Calculated properties

| Formula | Space group | measured | Theory | Remark | Formation energy [eV/atom] |
|---|---|---|---|---|---|
| CeRhCd2In3 | P-4m2 | - | PET-OMat-S (machine-learned potential) | - | -0.35 |
| intermetallic PtNiSn₂ | P-3m1 | - | PET-OMat-S (machine-learned potential) | - | -0.44 |
| SnCd₄SeTe₄ | R3m | - | rev-vdW-DF2 | - | -0.33 |
| WPBr | P-6m2 | - | PBE+D3(BJ) | - | 0.11 |
| vanadium aluminum phosphide V₆AlP | Pm-3 | - | DFT-PBEsol | doubtful: it includes the strain energy of another functional's geometry | -0.41 |
| nickel germanide Ni₃Ge₂ | P-6m2 | - | DFT-PBE | doubtful: it includes the strain energy of another functional's geometry | -0.21 |
| Mg3SSeTe | P3m1 | - | PET-OMat-S (machine-learned potential) | - | -1.14 |
| cadmium ruthenium phosphide CdRuP₂ | R3m | - | DFT-r2SCAN | - | 0.00 |
| Cr₂PSb | P-6m2 | - | DFT-PBE | not the ground state | -0.07 |
| barium copper cobalt arsenide BaCuCoAs₂ | F222 | - | SevenNet-l3i5 (machine-learned potential) | - | -0.53 |
| MoSTe | Pm | - | DFT-PBE | doubtful: it includes the strain energy of another functional's geometry | -0.54 |
| scandium gallium nitride Sc₃GaN₄ | Pm | - | rev-vdW-DF2 | - | -1.60 |
| rhenium molybdenum oxide ReMoO₆ | P42₁2 | - | DFT-r2SCAN | doubtful: it includes the strain energy of another functional's geometry | -1.86 |
| SiAl | Cmmm | - | rev-vdW-DF2 | doubtful: it includes the strain energy of another functional's geometry | 0.28 |
| La₄N₂Te₃ | Pnnm | - | vdW-DF-cx | doubtful: it includes the strain energy of another functional's geometry | -1.67 |
| Ta2O5 | I4/mmm | Ta2O5 (phase not stated): formation enthalpy -2050 kJ/mol (293 K) | DFT (LDA) | - | -3.09 |